DFT results

formula, symmetry, case, method, result
NiB4 (10-11) surface, "R-3m, no. 166", NSP calculation, r2SCAN+rVV10, specific surface energy 2.46 J/m^2
Sn2O3, R-3, -, vdW-DF-cx, density 5.59 g/cm3; ΔE vs. competing phases 56 meV/atom
Lu5NiPb3 (21-30) surface, "P6_3/mcm, no. 193", NSP calculation, r2SCAN+rVV10, vacuum work function 4.08 eV
CdInAsS, R3m, -, r²SCAN, lowest antisite pair formation energy 0.66 eV
K6HgCl8 (100) surface, "Fm-3m, no. 225", -, "HSE06, as a correction to r2SCAN+rVV10", ionization energy I from DFT-HSE06 6.84 eV; HSE06 electron affinity 2.70 eV
Ca5Pt2 (111) surface, "C2/c, no. 15", slab: large, RPBE, ΔE_CH3* (RPBE) 0.29 eV
Ba2InO3I, "P4/nmm, no. 129", gap: HSE06, the Bethe-Salpeter equation (on r2SCAN's bands), BSE binding energy of the lowest singlet exciton 0.259 eV; energy of the first non-dark singlet exciton relative to the lowest singlet 0.000 meV; ΔEST 13.5 meV
Co13Ni2 (001) surface, "P-1, no. 2", -, r²SCAN, ΔE_ads of undissociated H2O at the r²SCAN level -0.50 eV
RbC3O3, "C2/m, no. 12", -, r2SCAN+rVV10, modulus of rigidity 12 GPa; E-modulus 32 GPa
antiperovskite Ca3PbO, -, -, r²SCAN, E_f -1.77 eV per atom
Sc5HfN5, C2/m, -, r²SCAN, bulk modulus K 193 GPa
YMgCo2Ni2, "Imm2, no. 44", -, r2SCAN+rVV10, bulk modulus K 126 GPa